DFT results

r2SCAN+rVV10 run on KNa3Ge12P12 (P4/m), (100) surface (remark: may be polar) finished: specific surface energy = 0.5 J/m2
r2SCAN run on LaAcO2 (R-3m) finished: bulk modulus B = 88 GPa
r2SCAN run on MnNiAl2 (Fm-3m), non-spin-polarized finished: ρ_calc = 5.90 g cm⁻³, cohesive energy per atom = 4.08 eV atom⁻¹, total density of states (TDOS) at EF = 0.531 per eV per atom
r2SCAN+U run on LaFeGe2O7 (P3121) finished: maximum local magnetic moment = 3.76 μ_B, magnetization = 0.00 T, lowest energy among non-FM spin configurations, referenced to FM = -16 meV per magnetic atom
r2SCAN run on FePd8 (I4/mmm) finished: maximum local magnetic moment = 3.60 μ_B, magnetization = 0.56 T, absolute spin polarisation at the Fermi level = 64 %, lowest energy among non-FM spin configurations, referenced to FM = 108 meV per magnetic atom
RPBE run on K2MgAu9(110) (Pmmm) (remark: on the KAu side of (110), next to Au, K and Mg) finished: dissociation barrier of adsorbed O2 (RPBE) = 0.30 eV, RPBE dissociative adsorption energy of O2 (adjacent fragments) = -1.93 eV
optB86b-vdW run on MoAs2Te2 (P3) finished: E_form = -0.1 eV atom⁻¹
r2SCAN+rVV10 run on HfTe(112) (I41md) finished: specific surface energy = 1.3 J/m2